DFT results

Within DFT-r2SCAN, fluorine at the Σ5 (210)[001] symmetric tilt grain boundary in fcc gold (A = 0.76 nm² per solute) (remark: this method missed its lab check) is found to have a segregation energy from a substitutional site in bulk Au (negative if bound) (most stable site) of -0.34 eV.